Crystal & Case & Theory & Volume of the crystal at 1800 K, by ab initio dynamics [Å³ per atom] \\
\hline
tetragonal Ta$_5$Si$_3$ & temperature: 1800, phases: crystal & r²SCAN & 16.43 \\